Task: estimate the r2SCAN+rVV10 shifted to the HSE06 gap result for YbGeI4 (C2/m).
Answer: calculated optical absorption onset relative to Eg 0.16 eV, direct absorption edge (α = 10 μm⁻¹) 2.89 eV, direct-transition absorption coefficient α(589 nm) 0.083 per μm and η_max of an ideal 0.5 μm thick solar cell (direct transitions only) 17.5 %

Task: estimate the r2SCAN+U shifted to the HSE06 gap result for Co1 Cs1 Gd1 O3 (Cmcm).
Answer: calculated optical absorption onset relative to Eg 0.00 eV, direct absorption edge (α = 10 μm⁻¹) 5.04 eV, direct-transition absorption coefficient α(589 nm) 0.00 per μm and η_max of an ideal 0.5 μm thick solar cell (direct transitions only) 8.4 %

Task: estimate the r2SCAN+U shifted to the HSE06 gap result for Ni4 O8 Zn1 (R-3m).
Answer: calculated optical absorption onset relative to Eg 0.68 eV, direct absorption edge (α = 10 μm⁻¹) 3.02 eV, direct-transition absorption coefficient α(589 nm) 0.71 per μm and η_max of an ideal 0.5 μm thick solar cell (direct transitions only) 12.8 %

Task: estimate the r2SCAN+rVV10 shifted to the HSE06 gap result for Cs2AuCl5 (I4mm).
Answer: calculated optical absorption onset relative to Eg 0.35 eV, direct absorption edge (α = 10 μm⁻¹) 2.06 eV, direct-transition absorption coefficient α(589 nm) 34 per μm and η_max of an ideal 0.5 μm thick solar cell (direct transitions only) 14.7 %

Q: What does r2SCAN shifted to the HSE06 gap give for Zr2Ir2BiAs (Pm)?
A: The calculated optical absorption onset relative to Eg is 0.07 eV, the direct absorption edge (α = 10 μm⁻¹) is 2.08 eV, the direct-transition absorption coefficient α(589 nm) is 10 per μm and the η_max of an ideal 0.5 μm thick solar cell (direct transitions only) is 25.6 %.

Q: What does r2SCAN shifted to the HSE06 gap + spin-orbit coupling give for At1 Bi1 Mg1 O6 (P312)?
A: The calculated optical absorption onset relative to Eg is 0.08 eV, the direct absorption edge (α = 10 μm⁻¹) is 1.72 eV, the direct-transition absorption coefficient α(589 nm) is 23 per μm and the η_max of an ideal 0.5 μm thick solar cell (direct transitions only) is 28.4 %.

Task: estimate the r2SCAN+rVV10 shifted to the HSE06 gap result for Mo1 Na1 Rb1 S4 (P2_1/m).
Answer: calculated optical absorption onset relative to Eg 0.30 eV, direct absorption edge (α = 10 μm⁻¹) 2.60 eV, direct-transition absorption coefficient α(589 nm) 0.00 per μm and η_max of an ideal 0.5 μm thick solar cell (direct transitions only) 12.1 %

Q: What does r2SCAN+rVV10 shifted to the HSE06 gap give for Bi1 Na2 P1 Rb4 (P-6m2)?
A: The calculated optical absorption onset relative to Eg is 0.39 eV, the direct absorption edge (α = 10 μm⁻¹) is 1.86 eV, the direct-transition absorption coefficient α(589 nm) is 30 per μm and the η_max of an ideal 0.5 μm thick solar cell (direct transitions only) is 10.0 %.

Q: What does r2SCAN shifted to the HSE06 gap give for Ac1 Hf2 Li1 N4 (Cmcm)?
A: The calculated optical absorption onset relative to Eg is 0.73 eV, the direct absorption edge (α = 10 μm⁻¹) is 2.75 eV, the direct-transition absorption coefficient α(589 nm) is 3.7 per μm and the η_max of an ideal 0.5 μm thick solar cell (direct transitions only) is 13.8 %.

Q: What does r2SCAN shifted to the HSE06 gap + spin-orbit coupling give for Br6 Cs1 Pb2 Tl1 (R3)?
A: The calculated optical absorption onset relative to Eg is 0.06 eV, the direct absorption edge (α = 10 μm⁻¹) is 2.88 eV, the direct-transition absorption coefficient α(589 nm) is 1.9 per μm and the η_max of an ideal 0.5 μm thick solar cell (direct transitions only) is 23.9 %.

Q: What does r2SCAN+U shifted to the HSE06 gap give for Ca1 Fe2 Np1 O6 (P1)?
A: The calculated optical absorption onset relative to Eg is 0.43 eV, the direct absorption edge (α = 10 μm⁻¹) is 1.93 eV, the direct-transition absorption coefficient α(589 nm) is 11 per μm and the η_max of an ideal 0.5 μm thick solar cell (direct transitions only) is 19.5 %.

Q: What does r2SCAN+rVV10 shifted to the HSE06 gap give for Br4 Pt1 Sr1 (I-4m2)?
A: The calculated optical absorption onset relative to Eg is 0.73 eV, the direct absorption edge (α = 10 μm⁻¹) is 4.77 eV, the direct-transition absorption coefficient α(589 nm) is 0.00 per μm and the η_max of an ideal 0.5 μm thick solar cell (direct transitions only) is 2.5 %.